Calculated properties

Within r2SCAN meta-GGA, RhHg7Ag16Ge8O32 in P1, triclinic is found to have a cell volume per atom of 14.7 Å^3/atom.
Within r²SCAN+rVV10, NiBa in R-3m, rhombohedral is found to have a cell volume per atom of 31.9 Å^3/atom.